compound  space group  system  theory  remark  result
substitutional fluorine impurity (F_O) in an amorphous oxide of In and Ga in the atomic ratio 1:1  -  O position with first-shell In at 2.05, 2.06, 2.09 Å in the undefected host, E_F at the CB minimum, (1/2)F₂ and (1/2)O₂ as energy references  DD-PBE0  a learned potential made the glass; not checked against measurements; one site in one model; the ion has left its site, so it's more like an interstitial near a neutral vacancy  formation energy of the defect in the -1 charge state -0.01 eV
clean Cu(111) single-crystal surface  -  ordered monolayer of the phosphonic acid C8H19O3P (R-PO(OH)2 → RPO3* + H2, R = octyl), 1-molecule cell, 3.64 molecules/nm²  r2SCAN+rVV10 on rev-vdW-DF2 geometries  this kind of calculation missed its lab check; such changes were mostly too negative  WF shift vs. uncoated substrate -0.75 eV
HCl adsorbed on the NiSi (010) facet terminated by nickel and silicon (b axis shortest, c axis longest)  -  -  rev-vdW-DF2  -  d_Cl–H of the adsorbed species 1.32 Å
a-InGaZnO (In:Ga:Zn = 3:1:2)  -  O atom (bonded to 2 In and 1 Ga; 2.81 Å from the defect) at an O vacancy holding two H (charge 0; as two H on metals; the missing O was bonded to 4 In; nearest metals In at 1.9 Å, In at 2.2 Å, In at 2.4 Å, In at 2.4 Å and Ga at 3.4 Å)  r2SCAN  such values missed their lab check; a learned potential made the glass  ¹⁷O QCC (C_Q) 4.92 MHz; η_Q 0.56
interstitial hydrogen in amorphous gallium zinc oxide (Ga:Zn = 1:2)  -  averaged over samples  HSE06  a learned potential made the glass; the activation energy is too high, to judge by measurements  migration energy for long-range transport measured from the global-minimum site, charge state +1 1.44 eV
wurtzite GaN  P63mc  B on Ga's site next to interstitial F, charge -1, atom: B with 1 F at 1.37 Å and 3 N at 1.63 Å, part of the defect  r2SCAN ΔSCF  such values missed their lab check, which had only other elements  ΔE_B(B 1s) relative to B_Ga (q = 0) -0.11 eV; initial-state term of ΔE_B(B 1s) (reference: B on the Ga site, defect charge 0) -0.54 eV; final-state contribution to the B 1s core-level shift relative to B on the Ga site in charge state 0 0.43 eV
BCl3 adsorbed on amorphous SiO2 with 4.1 Si-CH3 per nm²  -  coverage 0.69 per nm², intact  r2SCAN+rVV10  one small patch, and a learned potential made the glass; at best metastable, as a reacted form is lower in r2SCAN+rVV10  total Bader charge summed over the adsorbate atoms, net of nuclear charge 0.01 e; ΔE_vac on adsorption 0.09 eV
the reaction CH2CH* → CH2C* + H* on Si-terminated tetragonal WSi2(112)  -  -  harmonic transition-state theory on RPBE//rev-vdW-DF2  the barrier may be too low, as DFT didn't follow the whole path  log₁₀ of the forward rate constant k_f (s⁻¹) at 200 °C 3.5; log₁₀ of the forward rate constant k_f (s⁻¹) at 300 °C 5.2; log₁₀ of the forward rate constant k_f (s⁻¹) at 400 °C 6.4
Au2 cluster on Co(0001)  -  no reaction with the surface  r2SCAN+rVV10  this method missed its lab check  energy of the heaped or upright form less the flat-lying form 1.80 eV
gas-phase reaction NbBr5 → NbBr4 + Br  -  -  ωB97M(2)//PBE0-D3(BJ)  not checked against measurements  reaction enthalpy for bond cleavage at 298 K 212.9 kJ mol⁻¹
t-ZrO₂ (001) slab in vacuum (P42/nmc, 6 cation layers)  -  indexed in a 3.6 × 3.6 × 5.2 Å basis, double-sided NH₃ adsorption, 2 per side per 26 Å² cell  r2SCAN+rVV10  not checked against measurements; it may have no barrier to the lower form; sensitive to the arrangement of H; only metastable; the k-mesh can miss a band edge  E_vac − E_CBM(bulk) averaged over both faces -0.08 eV
dissociative electron ionisation of an isolated WCl₂Br₃ molecule giving neutral WCl₂Br₂, Br⁺ and 2 outgoing electrons  -  -  PBE0-D3(BJ)//ωB97X-D3(BJ)  not checked against measurements  thermodynamic threshold energy at 0 K 13.88 eV
GeH(SiH₃)F-H + HF₂⁻ (aqueous Ge-H cleavage, SiGe cluster model)  -  with 3 extra explicit water molecules and 1 M etchant, via a direct route with no adduct, other than the lowest route identified  r2SCAN-D4/SMD//B3LYP-D4  this method missed its lab check; ωB97M-V's barriers for Ge and SiGe are far above those from measured etch rates  overall free-energy barrier ΔG‡ (25 °C, largest climb from the reactants or any earlier minimum) 105.3 kJ mol⁻¹
amorphous HfO2 with 6.7 OH per nm²  -  reaction SiMe3(NEt2) → SiMe3* + NEt2* (SiMe3(NEt2) = (diethylamino)trimethylsilane), 1.19 nm² cell  r2SCAN+rVV10  a product has no bond to the surface, and might desorb; one patch of a glass that a learned potential made  length of the Si-O bond created by the reaction, measured in the product 1.65 Å; length of the N-Hf bond created by the reaction, measured in the product 2.18 Å
O-covered Mo(110) (0.50 ML, threefold sites, 2×1)  -  O atom (bonded to C, and to 2 Mo of the surface) of intact adsorbed EtCOOH, at a coverage of 0.89/nm²  r2SCAN ΔSCF on r2SCAN+rVV10 geometries  its lab check passed, but had no case like this  O 1s core-level binding energy relative to E_F (calibrated against one experimental peak) 532.91 eV
C  Fd3̄m, no. 227  under [211] uniaxial tensile stress  HSE06 on r2SCAN geometries  the same calculation in r2SCAN missed its lab check  ideal tensile strength estimated at the r2SCAN peak strain 103.4 GPa